Q: What does PBEsol ΔSCF on r2SCAN+rVV10 geometries give for a surface Ru atom (bonded to O and 9 Ru, and to 2 C and W of the adsorbate; 0.9 Å below the adsorbate-free surface's top heavy atom; one of 3 alike) beside intact adsorbed W(CO)6 on Ru(0001), with a quarter layer of O in hcp hollows (2×2) (coverage 0.99 per nm²) (remark: its lab check passed, but had no case like this; at best metastable, as a reacted form is lower)?
A: The binding energy E_b of the ruthenium 3d5/2 level with respect to the Fermi energy after calibration to one experimental line is 280.17 eV and the Ru 3d5/2 CLS relative to the substrate component is 0.18 eV.